* NiCuSn4 (space group P4/mmm), Cd substituting for Sn, 1 in 16: PBEsol substitution energy -0.1 eV
* Sc₃Ge₂ (space group R3̄, #148), tantalum dopant on a scandium site (TaSc) (13-fold site), 1 out of 18: HSE06 substitution energy 1.4 eV
* TiBaAs₂O₈ (space group C2/m, #12), germanium dopant on an arsenic site (GeAs), 1 out of 8: MACE-MPA-0 (machine-learned potential) substitution energy -0.3 eV
* SnPdY (space group P31m, #157), platinum dopant on a palladium site (PtPd) (next to 6 Sn and 3 Y), 1 out of 9: PBEsol substitution energy -0.3 eV
* NiAl (nickel monoaluminide) (space group P3̄m1, #164), gallium dopant on an aluminum site (GaAl) (next to 9 Al and 3 Ni), 1 out of 27: PBEsol substitution energy 0.2 eV
* Cu₃SbS₄ (space group Pmn2₁, #31), silicon dopant on a copper site (SiCu) (site 1 of 2), 1 out of 12: r²SCAN+SOC (remark: doubtful: it includes the strain energy of another functional's geometry) substitution energy -0.1 eV
* Ir₃Ru (space group P6̄m2, #187), palladium dopant on an iridium site (PdIr) (next to 12 Ir), 1 out of 27: PBEsol substitution energy 0.3 eV
* hexagonal ditantalum nitride (space group P3̄1m, #162), cadmium dopant on a tantalum site (CdTa), 1 out of 18: r2SCAN substitution energy 3.3 eV
* La2PoH4 (space group R-3m), I substituting for Po, 1 in 4: PBEsol substitution energy -0.1 eV
* InZr₄Sc (space group C2/m, #12), niobium dopant on a scandium site (NbSc), 1 out of 6: r2SCAN substitution energy 0.7 eV
* Bi₄MgO₈ (space group P1̄, #2), fluorine dopant on an oxygen site (FO) (next to 3 Bi), 1 out of 16: SevenNet-l3i5 (machine-learned potential) substitution energy -2.1 eV
* Sc4Zn (space group I4/mmm), Cd substituting for Zn, 1 in 5: optPBE-vdW substitution energy 0.3 eV
* 4Hb-tantalum diselenide, antimony dopant on a selenium site (SbSe) (site 2 of 2), 1 out of 32: BEEF-vdW (remark: doubtful: it includes the strain energy of another functional's geometry) substitution energy 2.0 eV
* L10 AuCu (space group P4/mmm), Sb substituting for Cu, 1 in 16: r2SCAN substitution energy 1.0 eV
* In₉Ir₂Ba (space group P6/mmm, #191), cobalt dopant on an iridium site (CoIr), 1 out of 4: PBEsol substitution energy 0.5 eV
* TiHf₅N₆ (space group R32, #155), sodium dopant on a hafnium site (NaHf) (site 1 of 2), 1 out of 20: PET-OMat-S (machine-learned potential) substitution energy 2.8 eV
* Al₄Ga₃P₂As₅ (space group R3m, #160), tin dopant on an arsenic site (SnAs) (site 1 of 5), 1 out of 15: r²SCAN+rVV10 (remark: doubtful: it includes the strain energy of another functional's geometry) substitution energy 1.9 eV
* ZnTiMg (space group P4/nmm, #129), indium dopant on a magnesium site (InMg), 1 out of 8: PET-OMat-S (machine-learned potential) substitution energy 0.0 eV
* Sc₈GeAs₅ (space group I4̄, #82), antimony dopant on an arsenic site (SbAs) (site 1 of 2), 1 out of 10: LDA (remark: doubtful: it includes the strain energy of another functional's geometry) substitution energy 1.0 eV
* InTl₂YBr₆ (space group R3, #146), lead dopant on an indium site (PbIn), 1 out of 4: HSE06 (remark: doubtful: it includes the strain energy of another functional's geometry) substitution energy 1.1 eV
* AlGaNP (space group Pmc2₁, #26), oxygen dopant on a nitrogen site (ON), 1 out of 8: r2SCAN substitution energy -1.8 eV
* Pd₃RhAs₈ (space group R3̄, #148), indium dopant on a palladium site (InPd), 1 out of 6: HSE06 substitution energy 1.8 eV
* D019 Fe3Ge (space group P63/mmc), Pd substituting for Ge, 1 in 6: rMS-RPBEl (remark: doubtful: it includes the strain energy of another functional's geometry) substitution energy 0.9 eV
* ZnCu₂SiS₂Te₂ (space group C2, #5), bromine dopant on a sulfur site (BrS), 1 out of 8: HSE06 (remark: doubtful: it includes the strain energy of another functional's geometry) substitution energy 1.7 eV
* ZnAg₂GeTe₄ (space group I4̄, #82), vanadium dopant on a germanium site, 1 out of 4: SevenNet-l3i5 (machine-learned potential) substitution energy 0.0 eV
* WVSi₄ (space group P4/mmm, #123), gallium dopant on a silicon site (Ga_Si) (next to 5 Si, 1 V and 4 W), 1 out of 16: optB88-vdW (remark: doubtful: it includes the strain energy of another functional's geometry) substitution energy 0.7 eV
* L12 Ru₃Nb (space group Pm3̄m, #221), indium dopant on a niobium site (InNb), 1 out of 8: SevenNet-0 (machine-learned potential) substitution energy 1.3 eV
* CuNiScMg (space group F4̄3m, #216), zirconium dopant on a scandium site (ZrSc), 1 out of 8: HSE06 substitution energy 0.2 eV
* pyrite-type platinum pernitride, chromium dopant on a platinum site (CrPt), 1 out of 8: r²SCAN+rVV10 (remark: doubtful: it includes the strain energy of another functional's geometry) substitution energy -1.2 eV
* Mg6Pt5Au (space group P2/m), Ca substituting for Mg (next to 2 Au, 4 Mg and 6 Pt), 1 in 12: MACE-MPA-0 (machine-learned potential) substitution energy 0.4 eV
* Sr₂SnO₄ (strontium orthostannate) (space group Cmce, #64), titanium dopant on a strontium site (TiSr), 1 out of 8: SCAN+rVV10 (remark: doubtful: it includes the strain energy of another functional's geometry) substitution energy 1.6 eV
* AlZn₂AgO₄ (space group I4̄2m, #121), chlorine dopant on an oxygen site (ClO), 1 out of 20: SCAN+rVV10 (remark: doubtful: it includes the strain energy of another functional's geometry) substitution energy 2.5 eV